Calculated properties

According to ωB97M-V/SMD//B3LYP-D4 with no outer waters, the aqueous conversion of [Ti(C5H8NO2)(OH)3(H2O)] (distorted octahedral, singlet, ligand bound by 1 amine N and 1 carboxyl O) to [Ti(C5H8NO2)(OH)3] (trigonal bipyramidal, singlet, ligand bound by 1 amine N and 1 carboxyl O) (balanced by liquid water; ligand, in any protonation state: L-prolinate) (remark: not checked against measurements) has a standard free energy change ΔG° at 25 °C of 10.3 kJ/mol.
According to HSE06 ΔSCF on r²SCAN+rVV10 geometries, a surface C atom (bonded to 3 H, and to C of the adsorbate; 0.1 Å above the adsorbate-free surface's top heavy atom) beside reacted CO2 (turned into C2H3O2 (with CH3 from the slab, on Si)) on amorphous SiO2 with 4.1 Si-CH3 per nm² (coverage 0.69 per nm²) (remark: its lab check passed, but had no case like this; one small patch, and a learned potential made the glass; other products may be lower) has a C 1s BE (vs. E_vac of the adsorbate-free surface, one-point calibration to experiment) of 290.13 eV.
At the r²SCAN with HSE06 band edges level, substitutional arsenic on the indium site in wurtzite indium nitride (growth conditions Δμ_As = -0.78 eV and Δμ_In = 0 eV, measured from the elemental solids or gases) (remark: an unsure finite-size correction; not checked against measurements) shows an E_f(q = +2, EF = E_VBM) of -0.83 eV and a midgap formation energy of -0.15 eV.
According to DD-RSH-CAM, substitutional rhenium on the gallium site in indium gallium zinc oxide (R3m) has a shortest Re–O bond length, q = +4 of 1.75 Å, a displacement of Re from the lattice site in charge state +4 of 0.01 Å, a shortest Re–O bond length, q = +3 of 1.74 Å, a displacement of Re from the lattice site in charge state +3 of 0.06 Å, a shortest Re–O bond length, q = +2 of 1.83 Å and a displacement of Re from the lattice site in charge state +2 of 0.00 Å.
According to CCSD(T)//ωB97X-D3(BJ), gaseous Si(NH2)(OMe)2 (name: amidodimethoxosilicon) (remark: not checked against measurements) has a vertical ionization potential of 7.54 eV, an adiabatic IP of 5.79 eV, a vertical electron affinity of 0.44 eV, an AEA of 1.24 eV and a vertical photodetachment energy of the anion of 2.14 eV.
According to a collision-limit estimate on CCSD(T)//PBE0-D3(BJ), the gas-phase reaction SiEt4 → SiEt3 + Et (remark: not checked against measurements) has a log10 of the upper limit to the high-pressure-limit rate constant (s⁻¹) at 200 °C of -19.7, a log10 of the upper limit to the high-pressure-limit rate constant (s⁻¹) at 300 °C of -12.6 and a log10 of the upper limit to the high-pressure-limit rate constant (s⁻¹) at 400 °C of -7.6.
According to LC-ωPBE-D3(BJ)/SMD//B3LYP-D4, NH2O⁻-induced splitting of Si(OSiH3)2(OH)-OSiH3 (SiO2 model cluster) at its Si–O bond under aqueous conditions (3 additional explicit H₂O, etchant at 1 mol L⁻¹, associative reaction path) (remark: this method missed its lab check; the change with temperature is unreliable; B3LYP-D4 and ωB97M-V disagree, so the saddle may be misplaced; a lower path may exist) has a base-10 logarithm of the per-bond Eyring rate in s⁻¹ at 80 °C and an etchant concentration of 1 mol L⁻¹ of 2.5.
At the harmonic transition-state theory on RPBE//rev-vdW-DF2 level, the reaction Ti(CH3CH(CH3)O)3(NH2)* + H* → Ti(CH3CH(CH3)O)2(NH2)* + CH3CH(CH3)OH* on N/Ti-terminated TiN(100) (remark: the saddle is only one stage's, and another may be higher; DFT didn't follow the whole path) shows a log10(kf/s⁻¹) at 200 °C, per site at unit coverages of -3.0, a log10(kf/s⁻¹) at 300 °C, per site at unit coverages of 0.0, a log10(kf/s⁻¹) at 400 °C, per site at unit coverages of 2.1 and a base-10 logarithm of the per-site reverse rate constant in s⁻¹ at 300 °C and unit coverages of 7.4.